First-principles data

[scalar-relativistic r²SCAN] isolated system of one neutral boron atom and one neutral sulfur atom, for the lowest state found, signed by the polarity of the sulfur end: dipole moment (0.3 Å apart) = -2.74 D, dipole moment (0.35 Å apart) = -2.42 D, dipole moment (0.4 Å apart) = -2.17 D, dipole moment (0.45 Å apart) = -1.93 D, dipole moment (0.5 Å apart) = -1.71 D, dipole moment (0.6 Å apart) = -1.36 D
[HSE06] N vacancy near the interface of Si3N4 on polar GaN surfaces, 3.3 Å deep in GaN from interface 2, the N-polar (000-1) face of GaN in contact with Si3N4, 4-fold Ga coordinated (remark: one site in one model; this method missed its lab check; includes rebonding): vertical level above valence band of GaN (charge 0 to -1) = 3.81 eV, relaxation energy after the vertical transition (charge 0 to -1) = 0.82 eV, vertical level above valence band of GaN (charge -1 to 0) = 2.13 eV, relaxation energy after the vertical transition (charge -1 to 0) = 0.85 eV, mass-weighted displacement ΔQ between the charge states (0/-1) = 4.0 amu^½ Å